Computed values

compound & symmetry & functional & remark & ΔH_f [eV/atom] \\
\hline
VSnPtS6 & Cm & HSE06+D3(BJ) & doubtful: it includes the strain energy of another functional's geometry & -0.66 \\
Ca₄FeNi₂C₅ & C2/m & PBEsol & not the ground state & -0.13 \\
Ba4Ni4SiGe7 & Cm & r²SCAN & - & -0.45 \\
NbTe₄ & P4/mcc & PET-OMAD-S (machine-learned potential) & - & -0.34 \\
hexagonal perovskite Ba₅Nb₄O₁₅ & - & MACE-MPA-0 (machine-learned potential) & - & -3.01 \\
MnPd₃Au₂Ni₆ & Pmm2 & MACE-MPA-0 (machine-learned potential) & - & 0.07 \\
Sc₃FeIn₃Ge₂ & P6̄2m & PET-OMat-S (machine-learned potential) & - & -0.41 \\
Hf2Ag7Au & Amm2 & PET-MAD-S 1.6 (machine-learned potential) & - & 0.00 \\